Simulation summary

With r²SCAN, we obtain for RhPtAs [Pnma] a formation enthalpy of -0.32 eV/atom.